DFT results

Task: estimate the PBE+D3(BJ) result for HfZrCl8 in P2 (remark: without LO-TO splitting).
Answer: highest-frequency Γ mode without LO–TO splitting 392 1/cm

Q: What does DFT-PBEsol give for LuNbO4 in P-4m2 (remark: without LO-TO splitting)?
A: The highest-frequency Γ mode without LO–TO splitting is 643 1/cm.